DFT results

Compound & Symmetry & Theory & g(E$_{F}$) [per eV per atom] \\
\hline
Ga$_{3}$Cu$_{2}$Mg$_{4}$ & C2/m & r²SCAN & 0.28 \\